1. Ag2 Hg1 S2 Sn1 Te2 [C2, no. 5]: r2SCAN meta-GGA (remark: no self-trapped carrier was found) self-trapping energy of the hole polaron 0.00 eV
2. ordered Ga0.5Al0.5P [P-4m2, no. 115]: r2SCAN meta-GGA (remark: no self-trapped carrier was found) self-trapping energy of the hole polaron 0.00 eV